First-principles data

PBEsol run on BaYLiSe₃ (barium yttrium lithium selenide) (P2₁/m, #11) finished: density = 4.863 g/cm³, mean distance to the nearest neighbour = 2.742 Å, lattice constant a = 8.689 Å, lattice constant b = 4.187 Å, lattice constant c = 9.137 Å, β of the conventional cell = 105.0 °
r2SCAN run on intermetallic Zr₂Ag₄Zn₃ (Fmmm, #69), (001) surface plane, 6.7 Å thin film finished: calculated band gap = 0.00 eV